## Si on Mo's site in a stack of monoclinic HfO2(010) between Mo(110) electrodes, in the electrode's outer plane at interface 1, at a site bonded to 10 Mo + 1 O, 9.4×10¹³ per cm²
HSE results
remark: one site in one model; only its sign was checked against measurements
change in electron barrier height, ΔΦ_B,n (positive = higher EWF): 0.03 eV